CaI₄Sr in P2/m, two-dimensional crystal, 1 layer by HISS+SOC => electron affinity 2.4 eV
CaAl2O4 in P21/m, Be substituting for Al (site 2 of 2), 1 in 8 by DD-r²SCANH (remark: doubtful) => M_tot per cell 1 μ_B